First-principles data

When the reaction Mo(CO)6 → Mo(CO)5* + CO* at a full inhibitor layer of ethanethiol (bound by EtSH → C2H5S* + ½ H2; 6.1 per nm²) on W(110) (clean surface) (lateral cell area 1.48 nm², under 10 Pa of gas) is calculated with transition-state theory on rev-vdW-DF2//r2SCAN+rVV10 (remark: not checked against measurements; the inhibitors move aside, over an unknown barrier; with estimated vibrations), the log10 of the site-normalised net rate (s⁻¹) at 150 °C, parallel reactions not considered is -31.6, the log10 of the site-normalised net rate (s⁻¹) at 250 °C, parallel reactions not considered is -26.1 and the log10 of the site-normalised net rate (s⁻¹) at 350 °C, parallel reactions not considered is -22.3.
We ran transition-state theory on r2SCAN+rVV10 on the reaction O-H* + Ru(tmm)(CO)3 → O-Ru(CO)3(tmm·H)* (Ru(tmm)(CO)3 = tricarbonyl(trimethylenemethane)ruthenium) at a full inhibitor layer of 1,2,4-triazole (bound by triazole + OH* → C2H2N3* + H2O; 3.4 per nm²), less one molecule per cell, on OH-terminated amorphous SiO2 (4.1 OH nm⁻²) (lateral cell area 1.45 nm², under 10 Pa of gas) (remark: not checked against measurements; one patch of a glass that a learned potential made; the product can fall back, so it assumes a further step that takes 1 s; the slab has a lower form; with estimated vibrations) and found that its log10 of the site-normalised net rate (s⁻¹) at 150 °C, parallel reactions not considered is -11.5, its log10 of the site-normalised net rate (s⁻¹) at 250 °C, parallel reactions not considered is -11.7 and its log10 of the site-normalised net rate (s⁻¹) at 350 °C, parallel reactions not considered is -12.1.
We ran transition-state theory on r2SCAN+rVV10 on the reaction N-H* + HfCp(NMe2)3 → N-Hf(C5H5)(NMe2)2* + HNMe2 (HfCp(NMe2)3 = (cyclopentadienyl)tris(dimethylamido)hafnium) at a full inhibitor layer of trichloro(propyl)silane (bound by Si(nPr)Cl3 + H* → SiC3H7Cl2* + HCl; 2.6 per nm²) on amorphous Si3N4, surface groups: 4.3 NH2/nm² + 4.3 NH/nm² (lateral cell area 1.16 nm², under 10 Pa of gas) (remark: not checked against measurements; from a constrained structure, not a true saddle; its edge-sharing tetrahedra may be unusually reactive; one patch of a glass that a learned potential made; the final products' energy is unknown; the slab has a lower form; with estimated vibrations) and found that its log10 of the site-normalised net rate (s⁻¹) at 150 °C, parallel reactions not considered is -35.7, its log10 of the site-normalised net rate (s⁻¹) at 250 °C, parallel reactions not considered is -29.7 and its log10 of the site-normalised net rate (s⁻¹) at 350 °C, parallel reactions not considered is -25.6.
When the reaction HexSH → C6H13S* + H* (by S-H scission; HexSH = hexanethiol) on OH-terminated amorphous HfO2 (6.7 OH nm⁻²) (lateral cell area 1.19 nm², under 10 Pa of gas) is calculated with transition-state theory on r2SCAN+rVV10 (remark: this method missed its lab check on sticking probabilities; one patch of a glass that a learned potential made; other bonds change too; the product can fall back, so it assumes a further step that takes 1 s; with estimated vibrations), the log10 of the site-normalised net rate (s⁻¹) at 150 °C, parallel reactions not considered is -3.3, the log10 of the site-normalised net rate (s⁻¹) at 250 °C, parallel reactions not considered is -5.4, the log10 of the site-normalised net rate (s⁻¹) at 350 °C, parallel reactions not considered is -6.9 and the log10 of the site-normalised net rate (s⁻¹) at 450 °C, parallel reactions not considered is -7.9.
When the reaction SiMe3Cl → SiMe3* + Cl* (SiMe3Cl = chlorotrimethylsilane) on Ru(0001) (clean surface) (lateral cell area 1.01 nm², under 10 Pa of gas) is calculated with transition-state theory on rev-vdW-DF2//r2SCAN+rVV10 (remark: this method missed its lab check on sticking probabilities; with estimated vibrations), the log10 of the site-normalised net rate (s⁻¹) at 150 °C, parallel reactions not considered is 1.1, the log10 of the site-normalised net rate (s⁻¹) at 250 °C, parallel reactions not considered is 0.9, the log10 of the site-normalised net rate (s⁻¹) at 350 °C, parallel reactions not considered is 0.8 and the log10 of the site-normalised net rate (s⁻¹) at 450 °C, parallel reactions not considered is 0.1.
When the reaction [C5H7O2]* + MoO2Cl2 → Cl* + [C5H7O2]MoO2Cl* at a full inhibitor layer of acetylacetone (enol) (bound by Hacac + OH* → C5H7O2* + H2O; 3.6 per nm²), less one molecule per cell, on OH-terminated amorphous Al2O3 (7.2 OH nm⁻²) (lateral cell area 1.11 nm², under 10 Pa of gas) is calculated with transition-state theory on r2SCAN+rVV10 (remark: not checked against measurements; a surface atom is drawn up, over an unknown barrier; from a constrained structure, not a true saddle; one patch of a glass that a learned potential made; the product can fall back, so it assumes a further step that takes 1 s; the slab has a lower form; the top may be a constrained point on the way into the layer; with estimated vibrations), the log10 of the site-normalised net rate (s⁻¹) at 250 °C, parallel reactions not considered is -11.0, the log10 of the site-normalised net rate (s⁻¹) at 400 °C, parallel reactions not considered is -11.5 and the log10 of the site-normalised net rate (s⁻¹) at 550 °C, parallel reactions not considered is -11.8.